r²SCAN+rVV10 predicts that a surface Ir atom (bonded to 9 Ir, and to C and Co of the adsorbate; level with the adsorbate-free surface's top heavy atom) beside intact adsorbed CoCp(CO)2 on bare Ir(111) (coverage 0.98 per nm²) (remark: partly dissociated, with a bond stretched by over 18%; at best metastable, as a reacted form is lower) has a shortest bond length Ir-Ir of 2.67 Å, a longest bond length Ir-Ir of 2.82 Å, a bond length Ir-C (to the adsorbate) of 2.12 Å and a bond length Ir-Co (to the adsorbate) of 2.50 Å.